Calculated properties

## antiperovskite Ca3SnO (space group Pm-3m), Sb substituting for Sn, 1 in 8
r2SCAN meta-GGA results
lattice parameter a: 4.813 Å
mean distance between the dopant and its 12 nearest neighbours: 3.431 Å
ΔV/V (per-atom volumes): -0.323 %

## MgPb2S2Se (space group P3m1), (11-20) surface, 8.1 Å film
HSE06 hybrid DFT results
calculated lowest direct bandgap: 2.640 eV